Calculated properties

HfMoS3Te (P3m1) was studied in HSE06+D3(BJ), where its D(E) averaged from about 0.2 eV below to about 0.2 eV above E<sub>F</sub> equals 0.455 states/eV per atom.

Within GW (G0W0@HSE06), 6H-SiC (P63mc) (+2.4% biaxial strain in the (0001) plane, other dimensions held) is found to have a theoretical min. direct gap of 4.391 eV. Experiment gives unstrained SiC (cubic, F-43m) a smallest direct gap of 6.0 eV (300 K).

TiVCu2Ge4 (P4mm) was studied in PET-OMAD-S (machine-learned potential), where its G<sub>VRH</sub> equals 65.57 GPa, its Young's modulus (Voigt–Reuss–Hill average) equals 168.2 GPa, its elastic stiffness constant C<sub>11</sub> equals 194.1 GPa, its elastic stiffness constant C<sub>12</sub> equals 114.5 GPa, its elastic stiffness constant C<sub>13</sub> equals 93.90 GPa and its elastic stiffness constant C<sub>33</sub> equals 173.0 GPa.

MoZn<sub>3</sub> (Pmm2) was studied in HSE (remark: doubtful: it includes the strain energy of another functional's geometry), where its ΔE<sub>f</sub> equals 0.17 eV per atom.

Within LDA, Y2PdAg (P4/mmm) (-2% biaxial strain in the (110) plane) (remark: doubtful) is found to have a D(E) averaged from about 0.2 eV below to about 0.2 eV above E<sub>F</sub> of 0.781 states/eV per atom and a Fermi-surface average of v<sub>F</sub> of 4.624 10⁵ m/s.

AgYScAl (F-43m) was studied in HSE, where its elastic stiffness constant C<sub>44</sub> equals 52.16 GPa, its ν<sub>H</sub> equals 0.281, its polycrystalline longitudinal sound velocity equals 4.980 km/s, its transverse elastic wave velocity in the polycrystal equals 2.746 km/s and its Debye temperature Θ<sub>D</sub> from the average sound velocity equals 324.2 K.

Ta<sub>2</sub>Ti<sub>3</sub>Ge (R-3m) was studied in r²SCAN, where its atomic volume equals 16.6 Å^3/atom.

In<sub>4</sub>Al<sub>3</sub>P<sub>6</sub>As (Cm) was studied in PET-MAD-S 1.6 (machine-learned potential), where its Debye temperature Θ<sub>D</sub> from the average sound velocity equals 345.0 K.